DFT results

compound & case & theory & remark & result \\
\hline
amorphous InGaZnO4 & O atom (bonded to 3 In and 1 Zn; 2.70 Å from the defect) at an O vacancy (charge +2; the missing O was bonded to 3 In and 1 Zn; nearest metals In at 2.2 Å, In at 2.4 Å, Zn at 2.5 Å, In at 2.5 Å and Zn at 3.1 Å) & LAK on r2SCAN geometries & such values missed their lab check; a learned potential made the glass & ¹⁷O NMR quadrupolar coupling parameter C_Q -0.66 MHz \\
In-Ga-Zn oxide (amorphous, 3:1:2 metal atomic ratio) & O atom (bonded to 4 In; 3.65 Å from the defect) at an O vacancy (charge +2; the missing O was bonded to 1 In, 2 Ga and 1 Zn; nearest metals Zn at 2.0 Å, In at 2.1 Å, Ga at 2.2 Å, Ga at 2.3 Å and In at 3.7 Å) & r2SCAN & such values missed their lab check; a learned potential made the glass; includes a lasting rearrangement of the glass & ¹⁷O NMR quadrupolar coupling parameter C_Q -2.91 MHz; quadrupolar asymmetry 0.52 \\
In-Ga-Zn oxide (amorphous, 1:3:2 metal atomic ratio) & O atom (bonded to 1 In, 1 Ga and 1 Zn; 2.87 Å from the defect) at an O vacancy (charge +2; the missing O was bonded to 1 In, 1 Ga and 2 Zn; nearest metals In at 2.4 Å, Zn at 2.5 Å, Zn at 2.8 Å, Ga at 3.0 Å and Ga at 3.3 Å) & LAK on r2SCAN geometries & such values missed their lab check; a learned potential made the glass & ¹⁷O NMR quadrupolar coupling parameter C_Q 4.54 MHz \\
amorphous In-Ga-Zn oxide (In:Ga:Zn = 2:2:1) & O atom (bonded to 1 In, 1 Ga and 1 Zn at 1.81 to 2.05 Å), defect-free, quenched sample 3 & LAK on r2SCAN geometries & such values missed their lab check; a learned potential made the glass & ¹⁷O NMR quadrupolar coupling parameter C_Q 5.65 MHz \\
In-Ga-Zn oxide (amorphous, 2:1:2 metal atomic ratio) & O atom (neighbours Ga at 1.83 Å (which has 4 O), Zn at 1.93 Å (3 O), In at 2.16 Å (6 O); 3.09 Å from the defect) at an O vacancy holding one H (charge -1; as H on metal; the missing O was bonded to 2 In, 1 Ga and 1 Zn; nearest metals Zn at 1.9 Å, In at 2.0 Å, In at 2.5 Å, Ga at 2.6 Å and Zn at 3.2 Å) & LAK on r2SCAN geometries & such values missed their lab check; a learned potential made the glass; metals trap two of the electrons, and in HSE06 such forms are almost never as stable as charge +1 & ¹⁷O NMR quadrupolar coupling parameter C_Q 3.54 MHz; quadrupolar asymmetry 0.66 \\
In-Ga-Zn oxide (amorphous, 1:1:4 metal atomic ratio) & O atom (bonded to 1 Ga and 3 Zn at 1.86 to 2.09 Å), pristine, quenched model 4 & LAK on r2SCAN geometries & such values missed their lab check; a learned potential made the glass & ¹⁷O NMR quadrupolar coupling parameter C_Q -3.08 MHz \\
amorphous In-Zn oxide (In:Zn = 2:1) & O atom (bonded to 2 In and 2 Zn; 3.46 Å from the defect) at interstitial H (charge -1; as a hydroxyl; nearest metals Zn at 2.2 Å, In at 2.6 Å, Zn at 2.9 Å, In at 3.1 Å and In at 3.1 Å) & HSE06 on r2SCAN geometries & such values missed their lab check; a learned potential made the glass; the structure isn't a minimum in HSE06; it may ionize in a larger cell; metals trap two of the electrons, and in HSE06 such forms are almost never as stable as charge +1; includes a lasting rearrangement of the glass & ¹⁷O NMR quadrupolar coupling parameter C_Q -2.89 MHz \\
a-InZnO (In:Zn = 1:1) & O atom (bonded to 3 In and 2 Zn; to 2 In and 2 Zn without the defect; 2.60 Å from the defect) at an O vacancy holding two H (charge 0; as two H on metals; the missing O was bonded to 4 In; nearest metals In at 2.1 Å, In at 2.2 Å, In at 2.2 Å, In at 2.3 Å and Zn at 3.5 Å) & LAK on r2SCAN geometries & such values missed their lab check; a learned potential made the glass & ¹⁷O NMR quadrupolar coupling parameter C_Q -2.78 MHz \\
In-Ga-Zn oxide (amorphous, 1:2:1 metal atomic ratio) & O atom (of a hydroxyl; neighbours Zn at 1.91 Å (which has 5 O), Ga at 2.02 Å (5 O); H at 0.967 Å; 0.97 Å from the defect) at interstitial H (charge -1; as a hydroxyl; nearest metals Zn at 2.3 Å, Ga at 2.4 Å, Zn at 2.9 Å, In at 2.9 Å and Ga at 3.0 Å) & HSE06 on r2SCAN geometries & such values missed their lab check; a learned potential made the glass; metals trap two of the electrons, and in HSE06 such forms are almost never as stable as charge +1; includes a lasting rearrangement of the glass & ¹⁷O NMR quadrupolar coupling parameter C_Q -7.23 MHz; quadrupolar asymmetry 0.61 \\
amorphous In-Ga oxide (In:Ga = 1:1) & O atom (bonded to 3 In; 2.88 Å from the defect) at an O vacancy (charge 0; the missing O was bonded to 4 In; nearest metals In at 1.7 Å, In at 2.1 Å, In at 2.5 Å, In at 2.6 Å and Ga at 3.8 Å) & LAK on r2SCAN geometries & such values missed their lab check; a learned potential made the glass; includes a lasting rearrangement of the glass & ¹⁷O NMR quadrupolar coupling parameter C_Q 3.78 MHz \\
a-GaZnO (Ga:Zn = 1:2) & O atom (bonded to 2 Ga and 2 Zn; to 2 Ga and 1 Zn without the defect; 2.66 Å from the defect) at an O vacancy holding two H (charge 0; as two H on metals; the missing O was bonded to 2 Ga and 1 Zn; nearest metals Ga at 1.8 Å, Zn at 2.0 Å, Zn at 2.5 Å, Zn at 2.6 Å and Zn at 3.5 Å) & HSE06 on r2SCAN geometries & such values missed their lab check; a learned potential made the glass; includes a lasting rearrangement of the glass & ¹⁷O NMR quadrupolar coupling parameter C_Q 3.87 MHz \\
a-InGaO (In:Ga = 1:5) & O atom (bonded to 1 In and 2 Ga; 3.23 Å from the defect) at an O vacancy holding one H (charge -1; as H on metal; the missing O was bonded to 1 In and 2 Ga; nearest metals Ga at 1.9 Å, In at 2.0 Å, Ga at 2.4 Å, Ga at 3.4 Å and Ga at 3.6 Å) & LAK on r2SCAN geometries & such values missed their lab check; a learned potential made the glass; metals trap two of the electrons, and in HSE06 such forms are almost never as stable as charge +1 & ¹⁷O NMR quadrupolar coupling parameter C_Q 4.39 MHz \\
a-InZnO (In:Zn = 1:3) & O atom (bonded to 4 Zn; 3.70 Å from the defect) at an O vacancy (charge +2; the missing O was bonded to 1 In and 3 Zn; nearest metals Zn at 1.7 Å, In at 2.0 Å, Zn at 2.6 Å, Zn at 3.1 Å and Zn at 3.2 Å) & r2SCAN & such values missed their lab check; a learned potential made the glass & ¹⁷O NMR quadrupolar coupling parameter C_Q 2.90 MHz; quadrupolar asymmetry 0.68 \\
amorphous In-Ga-Zn oxide (In:Ga:Zn = 2:1:1) & O atom (bonded to 3 In and 1 Ga; 3.89 Å from the defect) at interstitial H (charge +1; as a hydroxyl; nearest metals Ga at 2.4 Å, In at 2.5 Å, Zn at 2.6 Å, In at 2.6 Å and Zn at 3.0 Å) & LAK on r2SCAN geometries & such values missed their lab check; a learned potential made the glass & ¹⁷O NMR quadrupolar coupling parameter C_Q 1.78 MHz \\
glassy In$_2$O$_3$ & O atom (bonded to 3 In; 2.69 Å from the defect) at interstitial H (charge -1; as H on metal; nearest metals In at 1.9 Å, In at 1.9 Å, In at 2.7 Å, In at 2.7 Å and In at 3.4 Å) & LAK on r2SCAN geometries & such values missed their lab check; a learned potential made the glass; usually not the lowest form at this charge; includes a lasting rearrangement of the glass & ¹⁷O NMR quadrupolar coupling parameter C_Q 4.76 MHz \\
In-Ga-Zn oxide (amorphous, 10:1:1 metal atomic ratio) & O atom (bonded to 3 In and 1 Zn; 3.79 Å from the defect) at interstitial H (charge +1; as a hydroxyl; nearest metals In at 2.6 Å, In at 2.7 Å, In at 2.8 Å, Ga at 3.0 Å and In at 3.2 Å) & r2SCAN & such values missed their lab check; a learned potential made the glass & ¹⁷O NMR quadrupolar coupling parameter C_Q 2.66 MHz; quadrupolar asymmetry 0.56 \\